Calculations on a (100)-oriented surface of TiMoRu2As2 (space group P21/m, No. 11) with PET-MAD yield an adsorption energy of intact N2 from a machine-learned potential, with geometries optimized by the same potential of -0.55 eV.
Calculations on a (11-21)-oriented surface of ThRu3B2 (space group P6/mmm, No. 191) with PET-MAD yield an adsorption energy of intact N2 from a machine-learned potential, with geometries optimized by the same potential of -1.30 eV and a machine-learned force field (MLFF) energy of side-by-side N2 dissociation products at MLFF-optimized geometries of -2.15 eV.
With PET-MAD, we obtain for the (101) surface of ThOsSi (space group Pnma) an adsorption energy of intact N2 from a machine-learned potential, with geometries optimized by the same potential of -1.15 eV.
With PET-MAD, we obtain for the (10-11) surface of LaIr3B2 (space group P6/mmm) an adsorption energy of intact N2 from a machine-learned potential, with geometries optimized by the same potential of -1.01 eV and a machine-learned force field (MLFF) energy of side-by-side N2 dissociation products at MLFF-optimized geometries of -1.72 eV.
Calculations on the (11-21) surface of LaMgGa (space group P-62m) with PET-MAD yield an adsorption energy of intact N2 from a machine-learned potential, with geometries optimized by the same potential of -1.67 eV.
Calculations on a (101)-oriented surface of ScNbRh2As2 (space group P21/m, No. 11) with PET-MAD yield an adsorption energy of intact N2 from a machine-learned potential, with geometries optimized by the same potential of -0.94 eV.
With PET-MAD, we obtain for a (101)-oriented surface of HfMoRu2P2 (space group P21/m, No. 11) an adsorption energy of intact N2 from a machine-learned potential, with geometries optimized by the same potential of -1.37 eV.